Calculated properties

Crystal  Space group  Case  Theory  Remark  Result
one Mo adatom at the A step of Re(0001), the step with a square microfacet  -  -  r²SCAN+rVV10  this method missed its lab check on metal adatoms  adsorption energy at the step's foot, from the free atom (negative if bound) -6.020 eV
tantalum mononitride  P-6m2  osmium diffusing by the vacancy mechanism, replacing tantalum, with a tantalum-site vacancy as its partner  RPBE on r²SCAN geometries  not checked against measurements; activation energies built on it missed their lab check  migration barrier (within the (001) plane) 4.15 eV; upper bound on the migration barrier (in all three dimensions) 4.69 eV; top of the highest hop in which the guest moves (above the lowest guest-vacancy pair) 3.57 eV
wurtzite GaN  P63mc  In on Ga's site next to Li on Ga's site, charge -1, spin 1/2, about Cs symmetry, nucleus: Ga with 4 N at 1.88 to 1.97 Å, 3.85 Å from the atom with the most spin, mean of 2 alike  r²SCAN on HSE06 geometries  the isotropic part lacks core polarization; in a test radical the isotropic part was over 25% off the all-electron value  isotropic ⁶⁹Ga hyperfine coupling a -14.9 MHz; axial ⁶⁹Ga hyperfine coupling b (A∥ = a + 2b) 0.38 MHz
interstitial V in amorphous W39Si23N38  -  largest-void insertion with ionic relaxation, mean of the per-site values  DFT (r2SCAN)  a learned potential made the glass  Bader charge of V (at rest) 1.31 e; Bader volume of V (at rest) 10.2 Å³; magnetic moment of V (at rest) 1.40 μB; distance from V to its nearest atom (at rest) 2.01 Å
zinc telluride  F-43m  tensile axis ∥ [100], all other σ_ij = 0  DFT (PBEsol)  -  true tensile stress (at 15% tensile strain) 7.59 GPa; true tensile stress (at 17.5% tensile strain) 8.90 GPa; true tensile stress (at 20% tensile strain) 10.1 GPa; true tensile stress (at 22.5% tensile strain) 11.3 GPa; true tensile stress (at 25% tensile strain) 12.4 GPa; true tensile stress (at 27.5% tensile strain) 13.4 GPa
amorphous In-Ga-Zn oxide (In:Ga:Zn = 2:1:1)  -  O atom (bonded to 2 In and 2 Zn; 3.28 Å from the defect) at an O vacancy (charge +2; the missing O was bonded to 3 In and 1 Zn; nearest metals In at 2.2 Å, In at 2.4 Å, In at 2.4 Å, Zn at 2.9 Å and Ga at 3.5 Å)  HSE06 on r²SCAN geometries  such values missed their lab check; a learned potential made the glass; includes a lasting rearrangement of the glass; the sign means little, as η is near 1  quadrupole coupling C_Q of ¹⁷O 2.05 MHz
amorphous Ta2O5 with 4.7 OH per nm²  -  C atom (bonded to 3 H and C) of intact adsorbed acetic acid, coverage 0.79 per nm²  r²SCAN+rVV10  one small patch, and a learned potential made the glass; the surface is metastable, as it has a lower form; at best metastable, as a reacted form is lower  shortest bond length C-H 1.09 Å; longest bond length C-H 1.10 Å; bond length C-C 1.49 Å; height above the adsorbate-free surface's top heavy atom -0.8 Å
monoclinic zirconium oxide  -  zirconium-site platinum (PtZr), overall spin moment 1 μB when the defect charge is -3, 0 μB when it is -4, metastable arrangement when it is -4  DFT (r2SCAN)  one charge is never the lowest (negative U); it has rearranged away from the named sites; such energies were too low in their lab check  vertical photoionization energy (electron release from charge -4) 1.81 eV
HCOOH adsorbed on hydroxylated β-Ga2O3(010), with 5.8 terminal OH and 5.8 bridging OH per nm²  -  coverage 0.73 per nm², reacted: split into CHO2 (on Ga) and H (on O), 1 O-H bond opened  rev-vdW-DF2//r²SCAN+rVV10  not checked against measurements; other products may be lower  reactive adsorption energy from the gas (negative if exothermic) -1.19 eV
hydroxylated MgO(111), with 13.1 bridging OH per nm²  -  Cl atom (in Cl3Ti; bonded to Ti; accepting an H bond from O; Cl-Ti 2.29 Å; one of 2 alike) of the adsorbed product of the step O-H* + TiCl4 → O-TiCl3* + HCl, coverage 1.09 per nm²  r²SCAN ΔSCF on r²SCAN+rVV10 geometries  its lab check passed, but had no case like this; the product may have lower forms  core-level Cl 2p3/2 binding energy (from the vacuum level of the adsorbate-free surface, calibrated to one measured line) 201.06 eV
ZB indium(III) phosphide  -  vacancy–oxygen defect pair (VIn–OP), charge -1, spin 1/2, about Cs symmetry, nucleus: P with 4 In at 2.56 to 2.57 Å, 4.05 Å from the atom with the most spin  r²SCAN on HSE06 geometries  the isotropic part lacks core polarization  isotropic ³¹P hyperfine coupling a 35.5 MHz; axial ³¹P hyperfine coupling b (A∥ = a + 2b) 15.1 MHz
amorphous ternary oxide containing gallium and zinc in a mole ratio of 2 to 1  -  O atom (bonded to 2 Ga and 1 Zn; 2.70 Å from the defect) at an O vacancy with one H 4.1 Å away (charge -1; as H on metal; the missing O was bonded to 2 Ga and 1 Zn; the metals nearest to the vacant site are Zn at 1.3 Å, Ga at 1.4 Å, Ga at 2.5 Å, Ga at 3.3 Å and Ga at 3.7 Å)  HSE06 on r²SCAN geometries  such values missed their lab check; a learned potential made the glass; metals trap two of the electrons; includes a lasting rearrangement of the glass  quadrupole coupling C_Q of ¹⁷O 5.05 MHz